Computed values

rhombohedral Hf3SSe2Te3 [R3, rhombohedral], freestanding sheet, 2-layer slab by LDA → DOS near E_F (about ±0.2 eV) 0.229 states/eV per atom